Computed values

When MoW4 (010) [Fmmm] (8.9 Å film) is calculated with r²SCAN (remark: doubtful), the DOS within ~0.2 eV of EF is 0.734 states/eV per atom.
We ran GGA-PBE on hexagonal close-packed Ru (0001) (8.5 Å film) and found that its surface energy per unit area is 2.63 J/m^2.
When Al3Pt2 (10-10) [P-3m1] (7.3 Å film) is calculated with GGA-PBEsol, the DOS within ~0.2 eV of EF is 0.265 states/eV per atom.
We ran GGA-PBEsol on the (001) surface of MnP-type PdSi [Pnma] (9.2 Å film) and found that its DOS within ~0.2 eV of EF is 0.450 states/eV per atom.
When MoNi4V [C2/m] is calculated with LDA, the DOS within ~0.2 eV of EF is 0.800 states/eV per atom.
We ran optB88-vdW on a neutral Te-on-S antisite (site 2 of 2) in Pb4S2SeTe [R3m] (32-atom cell, from the pure elements) (remark: doubtful: it includes the strain energy of another functional's geometry) and found that its ΔEf is 1.00 eV.
When O3-NaO2Sc (11-20) (6.3 Å film) is calculated with GGA-PBEsol, the average nearest-neighbor distance is 2.075 Å, the separation of the film's two opposite outermost atomic planes is 4.783 Å and the minimum interatomic distance is 1.962 Å.
We ran r²SCAN on Hg substituting for In in a sheet of InGaSe2 (1 in 8) and found that its substitution energy is 1.47 eV.